compound; space group; system; method; remark; theoretical VBM–CBM gap [eV]; experiment
monoclinic HfTi3Ru2Pt2Sb4; C2, monoclinic; -; HSE06 hybrid DFT; -; 1.6; -
rhombohedral SrHfO3; R-3, rhombohedral; +2% equibiaxial strain in (0001), other strain components zero; AM05; -; 4.5; unstrained SrHfO3 (cubic perovskite, Pm-3m): band gap 6.1 eV
monoclinic Ni4TeS3; Pm, monoclinic; uniaxial strain ∥ [100]: +1.5%, transverse dimensions constant; r2SCAN+rVV10+SOC; -; 0.0; -
monoclinic SiS2; P21/c, monoclinic; -; rVV10; -; 2.9; -
TaWS3Te; P3m1; +1% uniaxial strain along [1-100]; r2SCAN meta-GGA; -; 0.0; -
tetragonal K2CaCdSb2; P-4m2, tetragonal; -; HSEsol; -; 1.2; -
tetragonal HfZrO4; I-4m2, tetragonal; 5 GPa; DD-r2SCANH; -; 6.7; -
orthorhombic Ti2RuSi2; Immm, orthorhombic; +0.8% biaxial strain parallel to (001); r2SCAN+SOC; -; 0.0; -
orthorhombic KH2SI; Pmma, orthorhombic; -; DSH; -; 6.8; -
tetragonal CsMg4PAs2; P4/mmm, tetragonal; 4.5 GPa; HSE06 hybrid DFT; -; 1.6; -
Cu2SnS3; Imm2; -; HSE03; doubtful; 0.4; -
tetragonal Mg6In2C; P4/mmm, tetragonal; -; r2SCAN meta-GGA; -; 0.0; -